Computed values

r2SCAN+U gives CrNiAgF6 (P-31c) a rigidity modulus of 18.6 GPa, a Young's modulus of elasticity of 50.4 GPa, a Poisson coefficient of 0.36, a D_calc of 4.52 g cm⁻³, a bulk modulus −V(∂P/∂V) of 52.6 GPa and a Ranganathan–Ostoja-Starzewski anisotropy index of 0.99.
r2SCAN predicts that La2Pt3Zn4Ga (P-4m2) has a rigidity modulus of 20.0 GPa, a Young's modulus of elasticity of 56.6 GPa, a Poisson coefficient of 0.41, a D_calc of 10.3 g cm⁻³, a bulk modulus −V(∂P/∂V) of 107 GPa and a Ranganathan–Ostoja-Starzewski anisotropy index of 0.67.
r2SCAN predicts that AlIrMnTa (F-43m) has a rigidity modulus of 143 GPa, a Young's modulus of elasticity of 360 GPa, a Poisson coefficient of 0.26, a D_calc of 13.5 g cm⁻³, a bulk modulus −V(∂P/∂V) of 253 GPa and a Ranganathan–Ostoja-Starzewski anisotropy index of 0.01.
r2SCAN+rVV10 gives Hf2PSe2 (R-3m) a rigidity modulus of 33.1 GPa, a Young's modulus of elasticity of 81.6 GPa, a Poisson coefficient of 0.23, a D_calc of 8.28 g cm⁻³, a bulk modulus −V(∂P/∂V) of 43.4 GPa and a Ranganathan–Ostoja-Starzewski anisotropy index of 3.0.
r2SCAN predicts that GaZnNi2 (P4/mmm) has a rigidity modulus of 40.0 GPa, a Young's modulus of elasticity of 111 GPa, a Poisson coefficient of 0.39, a D_calc of 8.92 g cm⁻³, a bulk modulus −V(∂P/∂V) of 173 GPa and a Ranganathan–Ostoja-Starzewski anisotropy index of 29.
r2SCAN gives Sr2RhPd3Sn4 (P-4m2) a rigidity modulus of 21.5 GPa, a Young's modulus of elasticity of 59.3 GPa, a Poisson coefficient of 0.38, a D_calc of 7.76 g cm⁻³, a bulk modulus −V(∂P/∂V) of 81.3 GPa and a Ranganathan–Ostoja-Starzewski anisotropy index of 0.89.
r2SCAN predicts that Ca2Ga3Al (Cm) has a rigidity modulus of 37.9 GPa, a Young's modulus of elasticity of 92.7 GPa, a Poisson coefficient of 0.22, a D_calc of 4.11 g cm⁻³, a bulk modulus −V(∂P/∂V) of 55.9 GPa and a Ranganathan–Ostoja-Starzewski anisotropy index of 0.28.
r2SCAN predicts that In3PdIr2Y3 (P-62m) has a rigidity modulus of 36.5 GPa, a Young's modulus of elasticity of 98.6 GPa, a Poisson coefficient of 0.35, a D_calc of 9.55 g cm⁻³, a bulk modulus −V(∂P/∂V) of 111 GPa and a Ranganathan–Ostoja-Starzewski anisotropy index of 0.61.
r2SCAN gives VGaO4 (C2/m) a rigidity modulus of 64.4 GPa, a Young's modulus of elasticity of 170 GPa, a Poisson coefficient of 0.32, a D_calc of 4.52 g cm⁻³, a bulk modulus −V(∂P/∂V) of 151 GPa and a Ranganathan–Ostoja-Starzewski anisotropy index of 0.33.
r2SCAN predicts that NiMgY (C2/m) has a rigidity modulus of 24.8 GPa, a Young's modulus of elasticity of 66.0 GPa, a Poisson coefficient of 0.33, a D_calc of 4.63 g cm⁻³, a bulk modulus −V(∂P/∂V) of 63.6 GPa and a Ranganathan–Ostoja-Starzewski anisotropy index of 2.0.
r2SCAN+rVV10 predicts that Pb6Se5 (C2/m) has a rigidity modulus of 17.5 GPa, a Young's modulus of elasticity of 46.0 GPa, a Poisson coefficient of 0.32, a D_calc of 8.28 g cm⁻³, a bulk modulus −V(∂P/∂V) of 41.6 GPa and a Ranganathan–Ostoja-Starzewski anisotropy index of 8.1.
r2SCAN gives AuPt2Sr5 (I4/mcm) a rigidity modulus of 13.7 GPa, a Young's modulus of elasticity of 36.4 GPa, a Poisson coefficient of 0.33, a D_calc of 6.80 g cm⁻³, a bulk modulus −V(∂P/∂V) of 35.7 GPa and a Ranganathan–Ostoja-Starzewski anisotropy index of 0.45.
r2SCAN gives CaLa5Zn6 (Cmmm) a rigidity modulus of 24.5 GPa, a Young's modulus of elasticity of 62.6 GPa, a Poisson coefficient of 0.28, a D_calc of 5.96 g cm⁻³, a bulk modulus −V(∂P/∂V) of 46.8 GPa and a Ranganathan–Ostoja-Starzewski anisotropy index of 0.57.
r2SCAN predicts that SmRhO3 (Pnma) has a rigidity modulus of 74.5 GPa, a Young's modulus of elasticity of 199 GPa, a Poisson coefficient of 0.34, a D_calc of 8.44 g cm⁻³, a bulk modulus −V(∂P/∂V) of 202 GPa and a Ranganathan–Ostoja-Starzewski anisotropy index of 0.91.
r2SCAN+rVV10 gives C8H10BrN3O2 (Cc) a rigidity modulus of 7.4 GPa, a Young's modulus of elasticity of 19.9 GPa, a Poisson coefficient of 0.33, a D_calc of 1.88 g cm⁻³, a bulk modulus −V(∂P/∂V) of 17.1 GPa and a Ranganathan–Ostoja-Starzewski anisotropy index of 3.2.
Experiment gives Mg2SnO4 (Fd-3m) a density of 4.74 g/cm³. r2SCAN gives normal spinel Mg2SnO4 (Fd-3m) a rigidity modulus of 73.0 GPa, a Young's modulus of elasticity of 190 GPa, a Poisson coefficient of 0.30, a D_calc of 4.88 g cm⁻³, a bulk modulus −V(∂P/∂V) of 158 GPa and a Ranganathan–Ostoja-Starzewski anisotropy index of 1.1.
r2SCAN predicts that SnLa2O5 (Pnma) has a rigidity modulus of 59.1 GPa, a Young's modulus of elasticity of 156 GPa, a Poisson coefficient of 0.32, a D_calc of 6.39 g cm⁻³, a bulk modulus −V(∂P/∂V) of 140 GPa and a Ranganathan–Ostoja-Starzewski anisotropy index of 0.16.
r2SCAN gives Lu2EuO4 (Pnma) a rigidity modulus of 75.8 GPa, a Young's modulus of elasticity of 192 GPa, a Poisson coefficient of 0.26, a D_calc of 9.77 g cm⁻³, a bulk modulus −V(∂P/∂V) of 133 GPa and a Ranganathan–Ostoja-Starzewski anisotropy index of 0.16.
r2SCAN predicts that V2Rh3 (Immm) has a rigidity modulus of 95.8 GPa, a Young's modulus of elasticity of 255 GPa, a Poisson coefficient of 0.33, a D_calc of 10.1 g cm⁻³, a bulk modulus −V(∂P/∂V) of 251 GPa and a Ranganathan–Ostoja-Starzewski anisotropy index of 0.96.
r2SCAN gives AgCu3Sr2Ge4 (P-4m2) a rigidity modulus of 36.4 GPa, a Young's modulus of elasticity of 94.2 GPa, a Poisson coefficient of 0.30, a D_calc of 6.62 g cm⁻³, a bulk modulus −V(∂P/∂V) of 76.6 GPa and a Ranganathan–Ostoja-Starzewski anisotropy index of 0.15.
r2SCAN predicts that Hf6C5O (C2/m) has a rigidity modulus of 191 GPa, a Young's modulus of elasticity of 454 GPa, a Poisson coefficient of 0.19, a D_calc of 12.8 g cm⁻³, a bulk modulus −V(∂P/∂V) of 242 GPa and a Ranganathan–Ostoja-Starzewski anisotropy index of 0.01.
r2SCAN gives InRu2Y2 (Immm) a rigidity modulus of 39.2 GPa, a Young's modulus of elasticity of 105 GPa, a Poisson coefficient of 0.34, a D_calc of 7.67 g cm⁻³, a bulk modulus −V(∂P/∂V) of 106 GPa and a Ranganathan–Ostoja-Starzewski anisotropy index of 0.45.
r2SCAN+rVV10 predicts that CdBiSe2Br (Pnma) has a rigidity modulus of 17.4 GPa, a Young's modulus of elasticity of 45.8 GPa, a Poisson coefficient of 0.32, a D_calc of 6.86 g cm⁻³, a bulk modulus −V(∂P/∂V) of 40.9 GPa and a Ranganathan–Ostoja-Starzewski anisotropy index of 0.36.
r2SCAN predicts that Ni3YB2 (P6/mmm) has a rigidity modulus of 96.0 GPa, a Young's modulus of elasticity of 249 GPa, a Poisson coefficient of 0.29, a D_calc of 7.19 g cm⁻³, a bulk modulus −V(∂P/∂V) of 201 GPa and a Ranganathan–Ostoja-Starzewski anisotropy index of 0.28.
r2SCAN predicts that Cd5OS4 (I-4m2) has a rigidity modulus of 16.3 GPa, a Young's modulus of elasticity of 45.3 GPa, a Poisson coefficient of 0.39, a D_calc of 5.07 g cm⁻³, a bulk modulus −V(∂P/∂V) of 66.1 GPa and a Ranganathan–Ostoja-Starzewski anisotropy index of 1.4.
r2SCAN predicts that PtPdTiMg (F-43m) has a rigidity modulus of 38.7 GPa, a Young's modulus of elasticity of 107 GPa, a Poisson coefficient of 0.39, a D_calc of 9.96 g cm⁻³, a bulk modulus −V(∂P/∂V) of 157 GPa and a Ranganathan–Ostoja-Starzewski anisotropy index of 4.0.
r2SCAN+U gives LiInMo3O8 (P3m1) a rigidity modulus of 93.2 GPa, a Young's modulus of elasticity of 240 GPa, a Poisson coefficient of 0.29, a D_calc of 6.23 g cm⁻³, a bulk modulus −V(∂P/∂V) of 186 GPa and a Ranganathan–Ostoja-Starzewski anisotropy index of 0.30.
r2SCAN gives Ca3Mg2Cu2As4 (P-3m1) a rigidity modulus of 44.8 GPa, a Young's modulus of elasticity of 109 GPa, a Poisson coefficient of 0.21, a D_calc of 4.23 g cm⁻³, a bulk modulus −V(∂P/∂V) of 61.2 GPa and a Ranganathan–Ostoja-Starzewski anisotropy index of 0.16.
r2SCAN gives ordered SrAu2Ge0.5Si1.5 (P-4m2) a rigidity modulus of 30.9 GPa, a Young's modulus of elasticity of 83.2 GPa, a Poisson coefficient of 0.35, a D_calc of 9.13 g cm⁻³, a bulk modulus −V(∂P/∂V) of 90.0 GPa and a Ranganathan–Ostoja-Starzewski anisotropy index of 0.08.
r2SCAN+U gives Y2MgCrO6 (P-1) a rigidity modulus of 79.1 GPa, a Young's modulus of elasticity of 205 GPa, a Poisson coefficient of 0.29, a D_calc of 5.29 g cm⁻³, a bulk modulus −V(∂P/∂V) of 161 GPa and a Ranganathan–Ostoja-Starzewski anisotropy index of 0.72.
r2SCAN+rVV10 predicts that PtMnSe4 (P2/m) has a rigidity modulus of 20.7 GPa, a Young's modulus of elasticity of 51.4 GPa, a Poisson coefficient of 0.24, a D_calc of 7.28 g cm⁻³, a bulk modulus −V(∂P/∂V) of 17.6 GPa and a Ranganathan–Ostoja-Starzewski anisotropy index of 7.2.
r2SCAN gives ordered Sr0.8Ca0.2 (C2/m) a rigidity modulus of 5.1 GPa, a Young's modulus of elasticity of 13.4 GPa, a Poisson coefficient of 0.32, a D_calc of 2.41 g cm⁻³, a bulk modulus −V(∂P/∂V) of 12.5 GPa and a Ranganathan–Ostoja-Starzewski anisotropy index of 2.9.